Task: estimate the r²SCAN+rVV10 result for Cs2RbNbTe4 [I-42m, tetragonal].
Answer: number of electrons in occupied 5s states per Te atom 1.8, VBM-referenced center of mass of the occupied Te 5s partial DOS -9.80 eV, number of electrons in occupied 5p states per Te atom 4.7 and VBM-referenced center of mass of the occupied Te 5p partial DOS -1.18 eV

Task: estimate the HSE06 result for C3H10CdCl3N [Pnma].
Answer: theoretical minimum direct band gap 5.77 eV and theoretical band gap including spin-orbit coupling 5.76 eV

Task: estimate the r2SCAN result for Li2BrCl [P3m1, trigonal].
Answer: absolute value of eQV_zz/h at the chlorine nucleus 2.00 MHz and highest nuclear quadrupole resonance frequency of chlorine 1.00 MHz

Q: What does HSE06 give for Li2Ca2Si2O7 [P6122, hexagonal]?
A: The theoretical band gap is 6.61 eV.

Q: What does r²SCAN+rVV10 give for ScSeI [Pmmn]?
A: The EFG tensor eigenvalue V_zz for I is -16.7 ×10²¹ V/m², the I quadrupolar asymmetry parameter η_Q is 0.14, the absolute value of eQV_zz/h at the iodine nucleus is 278 MHz and the highest nuclear quadrupole resonance frequency of iodine is 83.0 MHz.

Q: What does r2SCAN give for CeNi2P2 [I4/mmm]?
A: The average Ce Bader charge is 1.54 e, the average Ni Bader charge is 0.02 e and the average P Bader charge is -0.78 e.

Q: What does r2SCAN give for YSc2GaC [P4/mmm, tetragonal]?
A: The R at λ = 450 nm is 54 %, the R at λ = 550 nm is 51 %, the R at λ = 633 nm is 47 % and the R at λ = 650 nm is 46 %.

Task: estimate the r2SCAN result for MnAu2 [Pnma, orthorhombic].
Answer: number of electrons in occupied 3d states per Mn atom 5.4, centre of gravity of the occupied Mn 3d states with respect to the Fermi energy -3.67 eV, number of electrons in occupied 5d states per Au atom 9.7 and centre of gravity of the occupied Au 5d states with respect to the Fermi energy -4.92 eV